Crystal & Symmetry & Functional & Remark & Total magnetic moment per atom [μ_B/atom] \\
\hline
calcium iridium gallium germanide (CaIr$_{2}$GaGe) & I4mm & DFT (r2SCAN) & - & 0.00 \\
La4NiO8 & Cmmm & r2SCAN+U+rVV10 & - & 0.00 \\
strontium yttrium oxide (SrY$_{2}$O$_{2}$) & I4/mmm & r2SCAN+rVV10 & the magnetic order is undecided & 0.04 \\
aluminum titanium oxide (AlTi$_{2}$O$_{5}$) & Cmcm & r2SCAN+rVV10 & the magnetic order is undecided & 0.12 \\
CaPd2Au3 & P6/mmm & DFT (r2SCAN) & - & 0.00 \\
samarium yttrium oxide (Sm$_{11}$Y$_{5}$O$_{24}$) & P1 & DFT (r2SCAN) & 4f moments left out & 0.00 \\
Fe$_{5}$Ge$_{2}$B & I4/mcm & DFT (r2SCAN) & the magnetic order is undecided & 1.39 \\
manganese iron silicide (Mn$_{3}$Fe$_{2}$Si$_{3}$) & P6$_{3}$/mcm & DFT (r2SCAN) & - & 1.61 \\
Sc2AsTe & R-3m & DFT (r2SCAN) & - & 0.00 \\
ZrTi7V16O32 & I-42m & r2SCAN+U & - & 0.00 \\
Ga$_{2}$CdGeN$_{4}$ & I-42m & DFT (r2SCAN) & - & 0.00 \\
AgRe$_{8}$Ce$_{8}$Ca$_{7}$H$_{48}$ & F-43m & DFT (r2SCAN) & the magnetic order is undecided & 0.10 \\
intermetallic ScFeCo$_{2}$ & R-3m & DFT (r2SCAN) & - & 1.22 \\
ZrRhGe & Pnma & r2SCAN+rVV10 & - & 0.00 \\
Tb$_4$GeSi$_3$ & Pmm2 & DFT (r2SCAN) & 4f moments left out & 0.00 \\
zinc aluminum selenide (Zn$_{3}$Al$_{2}$Se$_{6}$) & C2 & r2SCAN+rVV10 & - & 0.00 \\
MgIn2S4 & C2/m & r2SCAN+rVV10 & - & 0.00 \\
intermetallic SrPtIn & Pnma & DFT (r2SCAN) & - & 0.00 \\
ScNiZn & Pnma & r2SCAN+rVV10 & - & 0.00 \\
intermetallic Fe$_{2}$CoAl & P4/nmm & DFT (r2SCAN) & - & 1.56 \\
Hf2Mo2C3 & R-3m & DFT (r2SCAN) & - & 0.00 \\
InZnAsSe & R3m & DFT (r2SCAN) & - & 0.00 \\
Sc3MgAl & Cmcm & DFT (PBEsol) & - & 0.00 \\
Hg24Zn7TcSe32 & I-42m & r2SCAN+rVV10 & - & 0.00 \\